Calculated properties

AlCo2Ta [Fm-3m], substitutional arsenic on the aluminum site, 1/8 substitution
functional: PBEsol+DMFT
largest lasting moment of a d shell in the paramagnet: 0.519 μB
largest instantaneous moment of a d shell: 1.462 μB